DFT results

Q: What does r2SCAN meta-GGA give for Cr2Mn3Al (space group P4/mmm) (+3% biaxial strain in the (001) plane)?
A: The calculated bandgap energy is 0.00 eV.

Q: What does HSE12 give for CsClI6 (space group R-3m, no. 166)?
A: The calculated bandgap energy is 2.07 eV.

Q: What does HSE06 hybrid DFT give for Rb2I2BrCl (space group Cm) (+3.38% shear strain between [001] and [010])?
A: The calculated bandgap energy is 2.96 eV.

Q: What does HSE03 give for the strontium magnesium palladium germanide SrMgPdGe2 (space group I-4m2, no. 119) ([100]–[001] shear strain: +3%)?
A: The calculated bandgap energy is 0.00 eV.

Q: What does HSE06 hybrid DFT give for intermetallic CaLaAu2 (space group Fm-3m, no. 225)?
A: The calculated bandgap energy is 0.00 eV.

Task: estimate the r2SCANh result for the scandium indium nitride Sc2InN3 (space group Immm, no. 71) (+3% uniaxial deformation along [100], cell otherwise fixed).
Answer: calculated bandgap energy 2.20 eV

Q: What does LAK give for the indium gallium aluminum nitride InGa3Al2N6 (space group P-4m2, no. 115)?
A: The calculated bandgap energy is 2.23 eV.

Q: What does HSE06 hybrid DFT give for Ruddlesden-Popper Ba2SnO4 (space group I4/mmm)?
A: The calculated bandgap energy is 4.34 eV.

Q: What does HSE06 hybrid DFT give for the gallium aluminum nitride GaAlN2 (space group P4/mmm, no. 123)?
A: The calculated bandgap energy is 2.55 eV.

Task: estimate the r2SCAN meta-GGA result for Mg3ZnGe2O8 (space group R-3m, no. 166) (in the unit cell of Mg3ZnSi2O8).
Answer: calculated bandgap energy 3.57 eV

Q: What does LC-ωPBE+SOC give for K3Au3P2 (space group R-3m)?
A: The calculated bandgap energy is 5.33 eV.

Q: What does HSE03 give for Mo6PtRh (space group Pm-3)?
A: The calculated bandgap energy is 0.00 eV.